{"formula": "TiSi3C4", "sg": "P3m1", "case": "+2.4% strain applied along the [1-100] axis", "xc": "PBEsol on HSE06 bands+SOC", "remark": "doubtful", "electron mobility at 300 K (mean over directions) [cm²/(V s)]": 137.9, "electron mobility at 300 K (along the stress) [cm²/(V s)]": 205.0, "electron mobility at 300 K (across the stress, on average) [cm²/(V s)]": 104.4}
{"formula": "MgZn2S3", "sg": "R3m", "xc": "PBEsol on HSE06 bands+SOC", "electron mobility at 300 K (mean over directions) [cm²/(V s)]": 326.7, "electron mobility at 300 K (in the basal plane) [cm²/(V s)]": 332.6, "electron mobility at 300 K (along c) [cm²/(V s)]": 315.1, "hole mobility at 300 K (mean over directions) [cm²/(V s)]": 21.25, "hole mobility at 300 K (in the basal plane) [cm²/(V s)]": 28.05, "hole mobility at 300 K (along c) [cm²/(V s)]": 7.650}
{"formula": "NaLiS", "sg": "F-43m", "xc": "PBEsol on HSE06 bands+SOC", "electron mobility at 300 K (mean over directions) [cm²/(V s)]": 56.39}
{"formula": "ordered Ga0.5Al0.5N", "sg": "P-4m2", "case": "(001)-plane biaxial strain: +1.6%", "xc": "PBEsol on HSE06 bands+SOC", "electron mobility at 300 K (mean over directions) [cm²/(V s)]": 1242, "electron mobility at 300 K (in the strained plane, on average) [cm²/(V s)]": 1239, "electron mobility at 300 K (normal to the strained plane) [cm²/(V s)]": 1248, "hole mobility at 300 K (normal to the strained plane) [cm²/(V s)]": 51.32, "observed": "Ga0.5Al0.5N (alloy, P63mc): electron mobility 74 cm²/(V s) (film, 4.4e+18 carriers per cm³, n-type, Si-In co-doped); Ga0.5Al0.5N (alloy, wurtzite, P63mc): hole mobility 2.7 cm²/(V s) (film, 2.2e+17 carriers per cm³, p-type, Mg-doped, on AlN/sapphire template)"}
{"formula": "Ga2AlN3", "sg": "Imm2", "case": "(001)-plane biaxial strain: -1%", "xc": "PBEsol on HSE06 bands+SOC", "electron mobility at 300 K (mean over directions) [cm²/(V s)]": 1194, "electron mobility at 300 K (in the strained plane, on average) [cm²/(V s)]": 1197, "electron mobility at 300 K (normal to the strained plane) [cm²/(V s)]": 1189, "hole mobility at 300 K (mean over directions) [cm²/(V s)]": 82.11, "hole mobility at 300 K (in the strained plane, on average) [cm²/(V s)]": 91.98, "hole mobility at 300 K (normal to the strained plane) [cm²/(V s)]": 62.37}
{"formula": "InGaAl2N4", "sg": "Amm2", "xc": "PBEsol on HSE06 bands+SOC", "electron mobility at 300 K (mean over directions) [cm²/(V s)]": 1050, "electron mobility at 300 K (in the strained plane, on average) [cm²/(V s)]": 1080, "electron mobility at 300 K (normal to the strained plane) [cm²/(V s)]": 991.5, "hole mobility at 300 K (mean over directions) [cm²/(V s)]": 75.06, "hole mobility at 300 K (in the strained plane, on average) [cm²/(V s)]": 89.35, "hole mobility at 300 K (normal to the strained plane) [cm²/(V s)]": 46.48}
{"formula": "ordered In0.25Al0.75N", "sg": "P3m1", "xc": "PBEsol on HSE06 bands+SOC", "electron mobility at 300 K (mean over directions) [cm²/(V s)]": 500.3, "electron mobility at 300 K (in the basal plane) [cm²/(V s)]": 513.2, "electron mobility at 300 K (along c) [cm²/(V s)]": 474.5, "electron mobility at 300 K (in the strained plane, on average) [cm²/(V s)]": 513.2, "electron mobility at 300 K (normal to the strained plane) [cm²/(V s)]": 474.5, "hole mobility at 300 K (mean over directions) [cm²/(V s)]": 24.82}
{"formula": "SrMgAsH", "sg": "P3m1", "xc": "PBEsol on HSE06 bands+SOC", "electron mobility at 300 K (mean over directions) [cm²/(V s)]": 89.36, "electron mobility at 300 K (in the basal plane) [cm²/(V s)]": 104.1, "electron mobility at 300 K (along c) [cm²/(V s)]": 59.80, "hole mobility at 300 K (mean over directions) [cm²/(V s)]": 65.62, "hole mobility at 300 K (in the basal plane) [cm²/(V s)]": 74.09, "hole mobility at 300 K (along c) [cm²/(V s)]": 48.67}